DFT results

Compound	Symmetry	Case	Theory	Result
cubic CaMgAgGa	F4̄3m, #216	point defect Li(Ag), 1 out of 8	optPBE-vdW	density of states within about 0.4 eV of the Fermi level 0.458 states/eV per atom
BaPdN	P42/mmc	neutral N vacancy, 24-atom cell	HSE06	density of states within about 0.4 eV of the Fermi level 0.387 states/eV per atom
tetragonal U₂O₂Te	I4/mmm, #139	(101)-oriented surface, 7.4 Å thick film	PBEsol	largest spin moment on one atom 2.088 μB
trigonal Zn₂ScAs₂	P3̄m1, #164	-	HSE06	calculated band gap 0.00 eV
hexagonal Ca₃Ag₃As₂Sb	P6̄2m, #189	(101̄0)-oriented surface, 18.7 Å thick film	PBEsol	surface energy 1.00 J/m²
rhombohedral NaLaTl₂I₆	R3, #146	point defect Li(Na), 1 out of 4	SevenNet-0 (machine-learned potential)	substitution energy 0.31 eV
monoclinic Hf₃NiSi₃	C2/m, #12	-	SCAN+rVV10	density of states within about 0.4 eV of the Fermi level 0.414 states/eV per atom
Nb2WSi6	C222	Al substituting for Si (next to 2 Nb, 9 Si and 3 W), 2.08% Al	HSE12s	density of states within about 0.4 eV of the Fermi level 0.239 states/eV per atom